formula  space group  functional  result
SnRh2As  P2_1/m  r2SCAN  As 4s orbital occupancy per atom 1.6; As 4s-band center vs. EF (occupied states) -12.07 eV; As 4p orbital occupancy per atom 3.3; As 4p-band center vs. EF (occupied states) -4.63 eV
Ga6Ni5Sc3  Pmmn  r2SCAN  Ga 4p orbital occupancy per atom 2.5; Ga 4p-band center vs. EF (occupied states) -3.43 eV
AcNaOCl2  P4/nmm  r2SCAN  Cl 3p orbital occupancy per atom 5.6; Cl 3p-band center vs. VBM (occupied states) -1.67 eV
Pd4Sc3Y  P4/mmm  r2SCAN  Y 4d orbital occupancy per atom 2.1; Y 4d-band center vs. EF (occupied states) -2.65 eV; Sc 3d orbital occupancy per atom 1.7; Sc 3d-band center vs. EF (occupied states) -2.37 eV; Pd 4d orbital occupancy per atom 9.3; Pd 4d-band center vs. EF (occupied states) -3.63 eV
HfTl2I5Cl  I4mm  r2SCAN+rVV10  Cl 3p orbital occupancy per atom 5.4; Cl 3p-band center vs. VBM (occupied states) -3.24 eV
Ca2SiN2  Cmce  r2SCAN  Si 3p orbital occupancy per atom 2.0; Si 3p-band center vs. EF (occupied states) -4.10 eV; N 2p orbital occupancy per atom 4.7; N 2p-band center vs. EF (occupied states) -3.37 eV
USeS  Pnma  r2SCAN  U 6d orbital occupancy per atom 2.3; U 5f orbital occupancy per atom 2.9; U 5f-band center vs. EF (occupied states) -1.08 eV; Se 4p orbital occupancy per atom 4.4; Se 4p-band center vs. EF (occupied states) -2.80 eV; S 3p orbital occupancy per atom 4.3
Co21Sc2B6  Fm-3m  r2SCAN  Sc 3d orbital occupancy per atom 2.0; Sc 3d-band center vs. EF (occupied states) -2.43 eV; Co 3d orbital occupancy per atom 7.8; Co 3d-band center vs. EF (occupied states) -2.59 eV; B 2p orbital occupancy per atom 2.9; B 2p-band center vs. EF (occupied states) -4.62 eV